Relaxed structures from a DFT study of CH3CH2O adsorbed on Ru(0001) precovered with 1.3 cod per nm²

They can include metastable forms and reference structures, such as a clean host or a free molecule. Learned potentials proposed many of the starting structures, and made any amorphous part.

A slab (C18H29ORu100), relaxed in rev-vdW-DF2 with the first 50 atoms held:
148
Lattice="13.5531 0 0 -6.7765 11.7373 0 0 0 25" pbc="T T F"
Ru 0 1.565 6
Ru 2.711 1.565 6
Ru 5.421 1.565 6
Ru 8.132 1.565 6
Ru 10.842 1.565 6
Ru -1.355 3.912 6
Ru 1.355 3.912 6
Ru 4.066 3.912 6
Ru 6.777 3.912 6
Ru 9.487 3.912 6
Ru -2.711 6.26 6
Ru 0 6.26 6
Ru 2.711 6.26 6
Ru 5.421 6.26 6
Ru 8.132 6.26 6
Ru -4.066 8.607 6
Ru -1.355 8.607 6
Ru 1.355 8.607 6
Ru 4.066 8.607 6
Ru 6.776 8.607 6
Ru -5.421 10.955 6
Ru -2.711 10.955 6
Ru 0 10.955 6
Ru 2.711 10.955 6
Ru 5.421 10.955 6
Ru 1.355 0.782 8.138
Ru 4.066 0.782 8.138
Ru 6.777 0.782 8.138
Ru 9.487 0.782 8.138
Ru 12.198 0.782 8.138
Ru 0 3.13 8.138
Ru 2.711 3.13 8.138
Ru 5.421 3.13 8.138
Ru 8.132 3.13 8.138
Ru 10.843 3.13 8.138
Ru -1.355 5.477 8.138
Ru 1.355 5.477 8.138
Ru 4.066 5.477 8.138
Ru 6.777 5.477 8.138
Ru 9.487 5.477 8.138
Ru -2.711 7.825 8.138
Ru 0 7.825 8.138
Ru 2.711 7.825 8.138
Ru 5.421 7.825 8.138
Ru 8.132 7.825 8.138
Ru -4.066 10.172 8.138
Ru -1.355 10.172 8.138
Ru 1.355 10.172 8.138
Ru 4.066 10.172 8.138
Ru 6.777 10.172 8.138
Ru -0.001 1.553 10.28
Ru 2.719 1.569 10.274
Ru 5.423 1.558 10.284
Ru 8.121 1.558 10.269
Ru 10.836 1.573 10.263
Ru -1.344 3.937 10.267
Ru 1.356 3.91 10.264
Ru 4.052 3.908 10.264
Ru 6.781 3.909 10.254
Ru 9.498 3.917 10.273
Ru -2.693 6.246 10.261
Ru -0.013 6.247 10.262
Ru 2.72 6.267 10.269
Ru 5.424 6.26 10.268
Ru 8.133 6.255 10.279
Ru -4.062 8.617 10.273
Ru -1.343 8.598 10.269
Ru 1.357 8.604 10.27
Ru 4.069 8.616 10.278
Ru 6.777 8.627 10.27
Ru -5.436 10.946 10.284
Ru -2.715 10.958 10.269
Ru 0.002 10.957 10.268
Ru 2.713 10.959 10.265
Ru 5.439 10.95 10.259
Ru 4.082 0.785 12.336
Ru 6.781 0.768 12.335
Ru 9.461 0.801 12.325
Ru 2.703 3.092 12.319
Ru 8.16 3.09 12.317
Ru 10.802 3.072 12.316
Ru 6.776 5.424 12.334
Ru 9.474 5.434 12.35
Ru 4.077 5.476 12.341
Ru 2.717 7.844 12.32
Ru 8.15 7.85 12.337
Ru 0.026 7.888 12.325
Ru -3.986 10.165 12.33
Ru -1.354 10.185 12.326
Ru 1.367 10.159 12.332
Ru 4.002 10.167 12.324
Ru 1.387 0.787 12.37
Ru 12.16 0.777 12.352
Ru 0.012 3.124 12.354
Ru 5.418 3.149 12.352
Ru 1.389 5.484 12.352
Ru -2.657 7.849 12.352
Ru 5.376 7.868 12.375
Ru -1.349 5.463 12.824
Ru 6.8 10.171 12.827
O 5.421 4.698 13.883
H 12.32 0.916 14.193
H 0.249 3.338 14.246
H 1.427 5.281 14.19
H 9.439 5.686 14.186
H -2.939 7.656 14.218
H 5.677 7.662 14.224
H 7.954 7.661 14.165
H 1.061 0.865 14.271
C -2.961 5.503 14.332
C 0.271 5.484 14.322
C 7.542 8.756 14.329
C 5.95 11.557 14.327
C -0.462 4.235 14.412
C -2.233 6.755 14.392
C 6.092 8.741 14.384
C -6.156 11.55 14.431
H 0.747 7.466 14.929
H 3.991 10.974 14.915
H 10.117 3.541 14.991
H -4.079 9.338 14.995
C 5.418 4.668 15.314
C 0.147 6.623 15.321
C 5.017 10.871 15.313
C 10.719 4.39 15.361
C -5.116 9.412 15.368
H 6.829 3.035 15.466
H 7.567 4.658 15.523
C -1.297 7.093 15.549
C 5.325 9.383 15.535
C -1.389 3.927 15.586
H 4.535 4.085 15.63
C -5.439 10.893 15.606
H 5.291 5.709 15.669
H -1.299 8.185 15.695
H 4.377 8.839 15.672
H -1.384 2.841 15.772
C 6.7 4.061 15.847
H -4.503 11.438 15.8
H 10.256 4.707 16.317
H 0.62 6.33 16.28
H 8.402 8.841 16.318
H 5.026 11.419 16.278
H -0.964 4.397 16.491
H -1.712 6.65 16.472
H 5.909 9.24 16.463
H -6.068 11.016 16.506
H 6.68 4.032 16.947

A slab (C18H29ORu100), relaxed in rev-vdW-DF2 with the first 50 atoms held:
148
Lattice="13.5531 0 0 -6.7765 11.7373 0 0 0 25" pbc="T T F"
Ru 0 1.565 6
Ru 2.711 1.565 6
Ru 5.421 1.565 6
Ru 8.132 1.565 6
Ru 10.842 1.565 6
Ru -1.355 3.912 6
Ru 1.355 3.912 6
Ru 4.066 3.912 6
Ru 6.777 3.912 6
Ru 9.487 3.912 6
Ru -2.711 6.26 6
Ru 0 6.26 6
Ru 2.711 6.26 6
Ru 5.421 6.26 6
Ru 8.132 6.26 6
Ru -4.066 8.607 6
Ru -1.355 8.607 6
Ru 1.355 8.607 6
Ru 4.066 8.607 6
Ru 6.776 8.607 6
Ru -5.421 10.955 6
Ru -2.711 10.955 6
Ru 0 10.955 6
Ru 2.711 10.955 6
Ru 5.421 10.955 6
Ru 1.355 0.782 8.138
Ru 4.066 0.782 8.138
Ru 6.777 0.782 8.138
Ru 9.487 0.782 8.138
Ru 12.198 0.782 8.138
Ru 0 3.13 8.138
Ru 2.711 3.13 8.138
Ru 5.421 3.13 8.138
Ru 8.132 3.13 8.138
Ru 10.843 3.13 8.138
Ru -1.355 5.477 8.138
Ru 1.355 5.477 8.138
Ru 4.066 5.477 8.138
Ru 6.777 5.477 8.138
Ru 9.487 5.477 8.138
Ru -2.711 7.825 8.138
Ru 0 7.825 8.138
Ru 2.711 7.825 8.138
Ru 5.421 7.825 8.138
Ru 8.132 7.825 8.138
Ru -4.066 10.172 8.138
Ru -1.355 10.172 8.138
Ru 1.355 10.172 8.138
Ru 4.066 10.172 8.138
Ru 6.777 10.172 8.138
Ru 2.721 6.263 10.245
Ru -2.712 10.959 10.238
Ru -0.006 1.58 10.267
Ru 2.725 1.571 10.278
Ru 5.411 1.567 10.276
Ru 8.143 1.58 10.274
Ru 10.846 1.591 10.263
Ru -1.379 3.905 10.273
Ru 1.35 3.921 10.281
Ru 4.067 3.91 10.263
Ru 6.781 3.923 10.273
Ru 9.511 3.906 10.264
Ru -2.704 6.255 10.265
Ru 0.015 6.265 10.283
Ru 5.416 6.272 10.257
Ru 8.116 6.271 10.257
Ru -4.068 8.613 10.276
Ru -1.349 8.613 10.275
Ru 1.372 8.604 10.287
Ru 4.062 8.601 10.28
Ru 6.768 8.605 10.285
Ru -5.42 10.945 10.287
Ru 0 10.944 10.279
Ru 2.708 10.965 10.283
Ru 5.425 10.958 10.269
Ru 1.344 0.813 12.31
Ru 6.8 0.805 12.317
Ru 0.08 3.131 12.329
Ru 2.702 3.101 12.326
Ru 5.446 3.118 12.325
Ru 8.062 3.133 12.327
Ru 1.375 5.477 12.346
Ru 4.091 5.455 12.328
Ru 6.767 5.471 12.305
Ru -2.704 7.806 12.315
Ru 8.185 7.825 12.317
Ru -0.041 7.859 12.321
Ru 1.322 10.198 12.331
Ru 4.047 10.175 12.313
Ru 6.809 10.182 12.336
Ru 4.07 0.811 12.371
Ru 9.436 0.805 12.372
Ru 12.261 0.8 12.355
Ru -1.325 5.495 12.373
Ru 9.461 5.507 12.357
Ru -4.07 10.165 12.371
Ru -1.336 10.162 12.372
Ru 2.701 7.846 12.469
Ru 5.457 7.859 12.487
Ru 10.851 3.136 12.828
O -2.696 10.966 13.827
H 12.059 0.631 14.18
H 9.736 0.675 14.233
H 4.161 5.017 14.202
H 9.648 5.639 14.199
C 11.635 1.723 14.325
C 10.041 4.537 14.33
H -1.637 5.587 14.252
H 1.704 5.992 14.345
C 2.627 6.649 14.312
H 3.945 10.458 14.268
C 10.187 1.734 14.397
C -2.064 4.521 14.41
C 5.517 8.908 14.41
H 6.424 9.566 14.452
C 5.846 7.521 14.609
C 2.292 8.023 14.6
H 6.928 7.352 14.722
H 1.21 8.182 14.716
H 8.091 3.956 14.947
C 3.794 5.866 14.887
H 0.023 2.279 14.984
C 4.33 9.657 14.981
C 9.122 3.863 15.335
C -2.684 10.972 15.268
C -1.013 2.384 15.354
H 2.869 1.006 15.461
C 5.05 6.537 15.452
C 3.08 8.949 15.511
H -4.822 11.21 15.468
C 9.442 2.379 15.564
C -1.322 3.871 15.576
H -2.661 9.917 15.591
H -1.745 11.461 15.578
H 8.502 1.83 15.727
H -0.378 4.414 15.739
H 3.374 5.22 15.686
H 5.733 5.703 15.69
H 2.39 9.761 15.802
H 4.72 10.304 15.796
C -3.896 11.699 15.811
H 12.493 1.825 16.311
H 9.145 4.421 16.294
H 4.808 7.005 16.423
H 10.048 2.246 16.478
H -1.926 4.013 16.49
H 3.326 8.423 16.45
H -3.876 11.691 16.912

A slab (C18H29ORu100), relaxed in rev-vdW-DF2 with the first 50 atoms held:
148
Lattice="13.5531 0 0 -6.7765 11.7373 0 0 0 25" pbc="T T F"
Ru 0 1.565 6
Ru 2.711 1.565 6
Ru 5.421 1.565 6
Ru 8.132 1.565 6
Ru 10.842 1.565 6
Ru -1.355 3.912 6
Ru 1.355 3.912 6
Ru 4.066 3.912 6
Ru 6.777 3.912 6
Ru 9.487 3.912 6
Ru -2.711 6.26 6
Ru 0 6.26 6
Ru 2.711 6.26 6
Ru 5.421 6.26 6
Ru 8.132 6.26 6
Ru -4.066 8.607 6
Ru -1.355 8.607 6
Ru 1.355 8.607 6
Ru 4.066 8.607 6
Ru 6.776 8.607 6
Ru -5.421 10.955 6
Ru -2.711 10.955 6
Ru 0 10.955 6
Ru 2.711 10.955 6
Ru 5.421 10.955 6
Ru 1.355 0.782 8.138
Ru 4.066 0.782 8.138
Ru 6.777 0.782 8.138
Ru 9.487 0.782 8.138
Ru 12.198 0.782 8.138
Ru 0 3.13 8.138
Ru 2.711 3.13 8.138
Ru 5.421 3.13 8.138
Ru 8.132 3.13 8.138
Ru 10.843 3.13 8.138
Ru -1.355 5.477 8.138
Ru 1.355 5.477 8.138
Ru 4.066 5.477 8.138
Ru 6.777 5.477 8.138
Ru 9.487 5.477 8.138
Ru -2.711 7.825 8.138
Ru 0 7.825 8.138
Ru 2.711 7.825 8.138
Ru 5.421 7.825 8.138
Ru 8.132 7.825 8.138
Ru -4.066 10.172 8.138
Ru -1.355 10.172 8.138
Ru 1.355 10.172 8.138
Ru 4.066 10.172 8.138
Ru 6.777 10.172 8.138
Ru 8.134 1.546 10.272
Ru 0.015 1.553 10.286
Ru 2.69 1.56 10.267
Ru 5.429 1.57 10.271
Ru 10.832 1.567 10.273
Ru -1.354 3.907 10.266
Ru 1.348 3.914 10.271
Ru 4.077 3.916 10.284
Ru 6.771 3.917 10.26
Ru 9.497 3.921 10.278
Ru -2.712 6.259 10.264
Ru 0.003 6.276 10.269
Ru 2.717 6.282 10.262
Ru 5.415 6.269 10.272
Ru 8.141 6.253 10.27
Ru -4.071 8.605 10.265
Ru -1.351 8.614 10.265
Ru 1.371 8.604 10.265
Ru 4.042 8.602 10.267
Ru 6.776 8.598 10.264
Ru -2.718 10.949 10.27
Ru -5.425 10.97 10.257
Ru -0.005 10.966 10.27
Ru 2.714 10.957 10.263
Ru 5.432 10.961 10.281
Ru 4.042 0.716 12.333
Ru 9.514 0.805 12.323
Ru 2.673 3.13 12.333
Ru 8.181 3.148 12.308
Ru 10.838 3.142 12.335
Ru -0.026 3.196 12.328
Ru -1.363 5.465 12.323
Ru 6.805 5.489 12.321
Ru 9.503 5.491 12.337
Ru -2.697 7.846 12.329
Ru -0.069 7.821 12.324
Ru 5.497 7.817 12.32
Ru 8.127 7.789 12.326
Ru -4.026 10.114 12.323
Ru -1.379 10.16 12.316
Ru 6.74 0.815 12.38
Ru 12.172 0.808 12.37
Ru 5.484 3.121 12.365
Ru 1.311 5.511 12.351
Ru 4.123 5.484 12.354
Ru 6.801 10.143 12.352
Ru 1.333 10.202 12.356
Ru 4.07 10.172 12.352
Ru 1.349 0.793 12.829
Ru 2.726 7.826 12.821
O 6.089 1.993 14.089
H 4.053 1.069 14.241
H 2.944 3.054 14.168
H 3.915 5.327 14.189
H 1.617 5.365 14.215
H 6.593 10.218 14.189
H 1.493 10.34 14.19
H 3.765 10.28 14.239
H 12.262 0.488 14.267
C 2.199 2.156 14.334
C 3.497 6.418 14.331
C 1.891 9.233 14.317
C -6.215 11.119 14.33
C -0.158 0.638 14.426
C 2.931 0.908 14.405
C 2.048 6.426 14.391
C 3.339 9.216 14.409
H 7.921 2.922 14.584
H -0.063 8.648 14.919
H -4.737 9.713 14.931
H 0.724 3.545 14.982
H 5.432 6.999 14.985
C 6.994 2.507 15.063
H 6.072 4.443 15.241
C 0.966 8.554 15.313
C -5.166 10.653 15.327
C 1.173 2.61 15.361
C 4.396 7.088 15.358
C 1.286 7.07 15.546
C 0.048 1.594 15.597
C 4.066 8.569 15.585
C -4.035 11.665 15.558
H 7.33 1.659 15.691
H 0.343 6.52 15.695
H -3.091 11.119 15.711
H -0.893 2.137 15.779
H 5.001 9.12 15.776
C 6.328 3.59 15.89
H 1.68 2.867 16.314
H 4.36 6.526 16.314
H 0.978 9.112 16.271
H -5.655 10.385 16.286
H 5.405 3.207 16.354
H 2.561 0.51 16.479
H 0.246 0.994 16.502
H 1.879 6.937 16.468
H 3.443 8.698 16.487
H 7.005 3.944 16.682

A slab (C18H29ORu100), relaxed in rev-vdW-DF2 with the first 50 atoms held:
148
Lattice="13.5531 0 0 -6.7765 11.7373 0 0 0 25" pbc="T T F"
Ru 0 1.565 6
Ru 2.711 1.565 6
Ru 5.421 1.565 6
Ru 8.132 1.565 6
Ru 10.842 1.565 6
Ru -1.355 3.912 6
Ru 1.355 3.912 6
Ru 4.066 3.912 6
Ru 6.777 3.912 6
Ru 9.487 3.912 6
Ru -2.711 6.26 6
Ru 0 6.26 6
Ru 2.711 6.26 6
Ru 5.421 6.26 6
Ru 8.132 6.26 6
Ru -4.066 8.607 6
Ru -1.355 8.607 6
Ru 1.355 8.607 6
Ru 4.066 8.607 6
Ru 6.776 8.607 6
Ru -5.421 10.955 6
Ru -2.711 10.955 6
Ru 0 10.955 6
Ru 2.711 10.955 6
Ru 5.421 10.955 6
Ru 1.355 0.782 8.138
Ru 4.066 0.782 8.138
Ru 6.777 0.782 8.138
Ru 9.487 0.782 8.138
Ru 12.198 0.782 8.138
Ru 0 3.13 8.138
Ru 2.711 3.13 8.138
Ru 5.421 3.13 8.138
Ru 8.132 3.13 8.138
Ru 10.843 3.13 8.138
Ru -1.355 5.477 8.138
Ru 1.355 5.477 8.138
Ru 4.066 5.477 8.138
Ru 6.777 5.477 8.138
Ru 9.487 5.477 8.138
Ru -2.711 7.825 8.138
Ru 0 7.825 8.138
Ru 2.711 7.825 8.138
Ru 5.421 7.825 8.138
Ru 8.132 7.825 8.138
Ru -4.066 10.172 8.138
Ru -1.355 10.172 8.138
Ru 1.355 10.172 8.138
Ru 4.066 10.172 8.138
Ru 6.777 10.172 8.138
Ru 0 1.575 10.262
Ru 2.715 1.562 10.271
Ru 5.425 1.558 10.274
Ru 8.136 1.557 10.28
Ru 10.842 1.561 10.274
Ru -1.351 3.908 10.266
Ru 1.35 3.909 10.27
Ru 4.071 3.923 10.276
Ru 6.779 3.934 10.262
Ru 9.487 3.924 10.274
Ru 8.12 6.249 10.263
Ru -2.714 6.259 10.264
Ru 0.006 6.261 10.27
Ru 2.713 6.256 10.274
Ru 5.443 6.252 10.271
Ru -4.055 8.612 10.254
Ru -1.343 8.602 10.27
Ru 1.357 8.628 10.27
Ru 4.057 8.608 10.277
Ru 6.772 8.6 10.279
Ru -5.412 10.94 10.262
Ru 2.701 10.945 10.271
Ru -2.723 10.963 10.271
Ru 0.021 10.95 10.271
Ru 5.431 10.958 10.254
Ru 4.029 0.802 12.325
Ru 9.51 0.842 12.324
Ru 12.226 0.799 12.346
Ru 2.694 3.123 12.321
Ru 10.857 3.118 12.322
Ru -0.006 3.178 12.332
Ru -1.361 5.485 12.333
Ru 1.366 5.453 12.333
Ru 3.997 5.47 12.325
Ru 9.56 5.466 12.326
Ru -2.698 7.81 12.313
Ru -0.034 7.761 12.327
Ru -4.019 10.139 12.322
Ru 4.073 10.165 12.344
Ru 6.779 10.212 12.326
Ru 1.36 0.764 12.351
Ru 6.803 0.77 12.362
Ru 5.373 3.127 12.352
Ru 8.186 3.146 12.364
Ru 2.681 7.796 12.366
Ru 5.409 7.81 12.353
Ru 8.168 7.838 12.352
Ru -1.375 10.136 12.359
Ru 6.776 5.47 12.823
Ru 1.361 10.174 12.828
O -6.773 11.732 13.876
H 6.512 0.593 14.224
H 5.573 2.96 14.186
H 7.875 2.99 14.222
H 5.725 7.92 14.243
H 2.919 8.015 14.25
H 7.996 7.969 14.193
H 4.11 9.971 14.195
H -1.449 10.385 14.189
C 5.994 4.053 14.325
C 7.595 6.868 14.323
C -0.29 10.182 14.324
C 2.959 10.17 14.335
C 7.443 4.059 14.389
C 6.147 6.856 14.41
C 2.222 8.922 14.418
C 0.45 11.426 14.397
H 10.18 0.427 14.931
H 9.546 6.284 14.932
H 4.056 4.626 14.976
H -0.76 8.21 14.961
C 8.516 6.187 15.322
C -0.164 9.059 15.341
C 2.827 11.31 15.333
C -6.738 11.729 15.308
C 5.091 4.721 15.351
H -0.952 1.902 15.519
H 0.827 1.995 15.489
C 8.198 4.702 15.549
C 8.151 0.011 15.569
C 5.414 6.204 15.579
C 1.282 8.598 15.575
H -5.805 11.222 15.613
H 9.142 4.154 15.7
H 1.288 7.509 15.736
H 5.959 11.123 15.661
H 8.129 1.096 15.757
H 4.476 6.751 15.765
C -0.028 1.404 15.852
H 5.127 4.159 16.306
H 8.5 6.742 16.282
H -0.638 9.366 16.295
H 3.31 11.032 16.292
H 7.603 4.566 16.47
H 6.031 6.333 16.486
H 1.693 9.055 16.493
H 0.965 11.27 16.476
H -0.007 1.389 16.953
